Formula  System  Functional  Remark  H − H(separated reactants) at 298 K [kJ mol⁻¹]
pre-reaction complex of the gas-phase ligand exchange WBr₅ + SiH₂I₂ → WBr₄I + SiH₂BrI  doublet state  PW6B95-D3(BJ)//ωB97X-D3(BJ)  not checked against measurements; strong spin-orbit coupling is left out  -20.6